crystal & system & functional & remark & mean tilt of the tails from the surface normal [degrees] \\
\hline
clean monoclinic HfO$_{2}$($\bar{1}$11) & ordered monolayer of the thiol C12H10S (R-SH → RS* + H*, R = biphenyl-4-yl, H* on a surface anion), 4.58 × 10¹⁴ molecules/cm², 2 per cell & rev-vdW-DF2 & this kind of calculation missed its lab check; such tilts were far too large; protons moved, so the layer isn't quite the equation's product & 19 \\
pristine (100) facet of Cu & ordered monolayer of the carboxylic acid C7H6O2 (R-COOH → RCOO* + ½ H2, R = phenyl), 5.26 × 10¹⁴ molecules/cm², 2 per cell & rev-vdW-DF2 & this kind of calculation missed its lab check; such tilts were far too large & 11.5 \\
clean (101) facet of anatase-phase TiO$_{2}$ & ordered monolayer of the phosphonic acid C12H11O3P (R-PO(OH)2 → RPO3H* + H*, R = biphenyl-4-yl, H* on a surface anion), 3.45 × 10¹⁴ molecules/cm², 2 per cell & rev-vdW-DF2 & this kind of calculation missed its lab check; such tilts were far too large & 37 \\